## Ta₂VC₃ (tantalum vanadium carbide) in P-3m1, trigonal, (10-10) face, 8.1 Å film
DFT-PBE results
γ_surf: 3.2 J/m^2

## Pd-Pb compound PdPb₄ in Ccce, orthorhombic, (110) face, 11.8 Å film
PET-MAD-S 1.6 (machine-learned potential) results
γ_surf: 0.5 J/m^2

## Hf₄ZrN₅ (hafnium zirconium nitride) in Immm, orthorhombic, (010) face, 6.8 Å film
optB88-vdW results
remark: doubtful: it includes the strain energy of another functional's geometry
γ_surf: 1.9 J/m^2

## Ge₂Sb₂Te₅(010) surface in Cm, monoclinic, 12.0 Å film
DFT-r2SCAN results
γ_surf: 0.1 J/m^2